First-principles data

clean silicon (001) 2×1 surface with SB steps of the rebonded type, reaction AsH2C(CH3)3(g) → AsHC(CH3)3* + H* (dissociative adsorption) at two neighbouring rebonded atoms at a step's foot (bare Si and bare Si), 4.73 nm² cell
functional: r2SCAN+rVV10
remark: not checked against measurements; other bonds change too; the steps were kept buckled, though a level form with spins is lower in some methods
adsorption energy before reaction (negative if bound): -1.64 eV

α-cristobalite SiO2(101) with 4.9 single silanols per nm², reaction O-WF5* + H → O-WF4* + HF (ligand's removal by a hydrogen atom; following O-H* + WF6 → O-WF5* + HF; the grafted W is bonded to one O of the surface), 1.63 nm² cell
functional: rev-vdW-DF2//r2SCAN+rVV10
remark: not checked against measurements; no other adsorption site was searched
adsorption energy before reaction (negative if bound): -0.04 eV